Task: estimate the r²SCAN result for La2PbS4 (space group I-42d, no. 122).
Answer: largest eigenvalue of κ_lat (r2SCAN, phonon BTE, T = 300 K) 0.83 W/(m·K)

Q: What does r²SCAN give for DyTlTe2 (space group R-3m, no. 166)?
A: The largest eigenvalue of κ_lat (r2SCAN, phonon BTE, T = 300 K) is 1.05 W/(m·K).

Task: estimate the r²SCAN+rVV10 result for Na2GeS3 (space group P21/c, no. 14).
Answer: largest eigenvalue of κ_lat (r2SCAN, phonon BTE, T = 300 K) 1.47 W/(m·K)

Q: What does r²SCAN+rVV10 give for Y3BiS6 (space group P21/m)?
A: The largest eigenvalue of κ_lat (r2SCAN, phonon BTE, T = 300 K) is 1.90 W/(m·K).

Q: What does r²SCAN+rVV10 give for defect chalcopyrite In2ZnSe4?
A: The largest eigenvalue of κ_lat (r2SCAN, phonon BTE, T = 300 K) is 5.12 W/(m·K).

Task: estimate the r²SCAN result for Ca2MgWO6 (space group P21/c).
Answer: largest eigenvalue of κ_lat (r2SCAN, phonon BTE, T = 300 K) 5.49 W/(m·K)

Task: estimate the r²SCAN result for Ca3Ge2P4 (space group P21/c).
Answer: largest eigenvalue of κ_lat (r2SCAN, phonon BTE, T = 300 K) 5.54 W/(m·K)

Task: estimate the r²SCAN+rVV10 result for ZnAg2SiTe4 (space group I-4, no. 82).
Answer: largest eigenvalue of κ_lat (r2SCAN, phonon BTE, T = 300 K) 1.10 W/(m·K)

Task: estimate the r²SCAN result for Tb2O2Se (space group P-3m1, no. 164).
Answer: largest eigenvalue of κ_lat (r2SCAN, phonon BTE, T = 300 K) 17.46 W/(m·K)

Task: estimate the r²SCAN+rVV10 result for InKTe2 (space group I4/mcm, no. 140) (temperature: 300).
Answer: largest eigenvalue of κ_lat (r2SCAN, phonon BTE, T = 300 K) 3.06 W/(m·K), isotope-pure κ_ph at T = 300 K, averaged over directions (BTE, r2SCAN) 1.77 W/(m·K), 4-phonon to total scattering rate ratio for heat-carrying modes (phonon BTE, r2SCAN, 300 K) 13.1 %, phonon mean-free-path at a normalised accumulated thermal conductivity of 0.5 at 300 K (Peierls–Boltzmann equation, r²SCAN) 22.1 nm, r2SCAN phonon thermal conductivity in the a direction at 300 K from Boltzmann transport theory 1.10 W/(m·K) and b-axis κ_l at T = 300 K obtained by solving the BTE with the r²SCAN functional 1.10 W/(m·K)

Task: estimate the r²SCAN+rVV10 result for Ga4AsP3 (space group Amm2).
Answer: largest eigenvalue of κ_lat (r2SCAN, phonon BTE, T = 300 K) 52.11 W/(m·K)

Task: estimate the r²SCAN result for ordered Ga0.75Al0.25N (space group Pm, no. 6).
Answer: largest eigenvalue of κ_lat (r2SCAN, phonon BTE, T = 300 K) 164.85 W/(m·K) and relative increase in r²SCAN κ_lat at T = 300 K on removing phonon-isotope scattering 7.8 %

Task: estimate the r²SCAN+rVV10 result for ZrOS (space group P213).
Answer: largest eigenvalue of κ_lat (r2SCAN, phonon BTE, T = 300 K) 9.58 W/(m·K)

Q: What does r²SCAN+rVV10 give for SnInAgSe4 (space group I-4, no. 82)?
A: The largest eigenvalue of κ_lat (r2SCAN, phonon BTE, T = 300 K) is 2.16 W/(m·K).

Task: estimate the r²SCAN+rVV10 result for SnP2Se6 (space group R3, no. 146).
Answer: largest eigenvalue of κ_lat (r2SCAN, phonon BTE, T = 300 K) 2.89 W/(m·K)

Task: estimate the r²SCAN result for stannite Cu2ZnSiTe4 (space group I-42m).
Answer: largest eigenvalue of κ_lat (r2SCAN, phonon BTE, T = 300 K) 9.28 W/(m·K) and fraction of bulk lattice thermal conductivity retained at a grain size of 50 nm at 300 K (r2SCAN) 35.2 %

Q: What does r²SCAN+rVV10 give for AlGeSe3 (space group P-31m, no. 162)?
A: The largest eigenvalue of κ_lat (r2SCAN, phonon BTE, T = 300 K) is 8.76 W/(m·K).

Task: estimate the r²SCAN+rVV10 result for ordered CdTe0.75Se0.25 (space group Pmm2, no. 25).
Answer: largest eigenvalue of κ_lat (r2SCAN, phonon BTE, T = 300 K) 3.91 W/(m·K) and Δκ_L/κ_L from natural to isotopically pure composition (r2SCAN+vdW, 300 K) 0.9 %

Task: estimate the r²SCAN result for Sr3Si2As4 (space group C2/c, no. 15).
Answer: largest eigenvalue of κ_lat (r2SCAN, phonon BTE, T = 300 K) 3.82 W/(m·K) and fraction of bulk lattice thermal conductivity retained at a grain size of 50 nm at 300 K (r2SCAN) 58.8 %

Q: What does r²SCAN give for HfCa6O8 (space group Fm-3m, no. 225)?
A: The largest eigenvalue of κ_lat (r2SCAN, phonon BTE, T = 300 K) is 7.54 W/(m·K).

Task: estimate the r²SCAN+rVV10 result for chalcopyrite InLiSe2.
Answer: largest eigenvalue of κ_lat (r2SCAN, phonon BTE, T = 300 K) 7.89 W/(m·K)

Task: estimate the r²SCAN result for Sr3Hf2O7 (space group Cmc21) (temperature: 300).
Answer: largest eigenvalue of κ_lat (r2SCAN, phonon BTE, T = 300 K) 2.77 W/(m·K), isotope-pure κ_ph at T = 300 K, averaged over directions (BTE, r2SCAN) 2.50 W/(m·K), 4-phonon to total scattering rate ratio for heat-carrying modes (phonon BTE, r2SCAN, 300 K) 11.0 %, phonon mean-free-path at a normalised accumulated thermal conductivity of 0.5 at 300 K (Peierls–Boltzmann equation, r²SCAN) 27.0 nm, r2SCAN phonon thermal conductivity in the a direction at 300 K from Boltzmann transport theory 2.16 W/(m·K) and b-axis κ_l at T = 300 K obtained by solving the BTE with the r²SCAN functional 2.56 W/(m·K)

Task: estimate the r²SCAN result for Ag2CdSiTe4 (space group I-4) (temperature: 300).
Answer: largest eigenvalue of κ_lat (r2SCAN, phonon BTE, T = 300 K) 1.02 W/(m·K), isotope-pure κ_ph at T = 300 K, averaged over directions (BTE, r2SCAN) 1.03 W/(m·K), 4-phonon to total scattering rate ratio for heat-carrying modes (phonon BTE, r2SCAN, 300 K) 27.5 %, phonon mean-free-path at a normalised accumulated thermal conductivity of 0.5 at 300 K (Peierls–Boltzmann equation, r²SCAN) 56.4 nm, r2SCAN phonon thermal conductivity in the a direction at 300 K from Boltzmann transport theory 1.02 W/(m·K) and b-axis κ_l at T = 300 K obtained by solving the BTE with the r²SCAN functional 1.02 W/(m·K)

Q: What does r²SCAN+rVV10 give for BeHg3Te4 (space group I-42m, no. 121) (temperature: 300)?
A: The largest eigenvalue of κ_lat (r2SCAN, phonon BTE, T = 300 K) is 0.74 W/(m·K), the isotope-pure κ_ph at T = 300 K, averaged over directions (BTE, r2SCAN) is 0.70 W/(m·K), the 4-phonon to total scattering rate ratio for heat-carrying modes (phonon BTE, r2SCAN, 300 K) is 34.8 %, the phonon mean-free-path at a normalised accumulated thermal conductivity of 0.5 at 300 K (Peierls–Boltzmann equation, r²SCAN) is 52.5 nm, the r2SCAN phonon thermal conductivity in the a direction at 300 K from Boltzmann transport theory is 0.74 W/(m·K) and the b-axis κ_l at T = 300 K obtained by solving the BTE with the r²SCAN functional is 0.74 W/(m·K).